crystal	space group	case	theory	remark	result	lab value
CsBiSTe	R3m	(11-20) surface, 6.5 Å film	r2SCAN+D4	-	electron affinity (EA) 3.42 eV	-
WSnS2Se2	Cm	sheet, 1 layer	rVV10	-	E_f -0.19 eV/atom	-
Sc5In3N8	Pmmm	neutral Sc vacancy (site 2 of 2), 32-atom cell, from the pure elements	HSE06	doubtful: it includes the strain energy of another functional's geometry	energy of formation 10.83 eV	-
cubic Laves phase YCo2	Fd-3m	Sr substituting for Y, 25% Sr	PBEsol+DMFT	-	largest lasting magnetic moment of any d shell in the paramagnetic regime 0.443 μB; maximum instantaneous local moment of a d shell 1.495 μB	-
rock-salt SrO	Fm-3m	As substituting for O, 1 in 16	HSE06	-	calculated maximum gap around the Fermi energy 2.874 eV; calculated E_gap (HOMO-LUMO) 0.000 eV; maximum local spin moment 0.364 μB	undoped SrO (rock-salt, Fm-3m): band gap = 5.9 eV
Ti3VN2	Imma	-	mBEEF	doubtful: it includes the strain energy of another functional's geometry	ΔH_mix relative to Ti2N (P42/mnm) and V2N (P42/mnm) 0.854 meV atom⁻¹	-
Mg2HfTiN4	P2/m	niobium atom occupying a hafnium lattice site (Nb_Hf), 1 of 4 replaced	HSE06	-	calculated maximum gap around the Fermi energy 1.286 eV; calculated E_gap (HOMO-LUMO) 0.000 eV	-
BaNiO2	-	(100) film, about 14 Å thick, with Se for the outermost O	GGA-PBEsol	-	net magnetic moment μ 0.04 μB/atom	-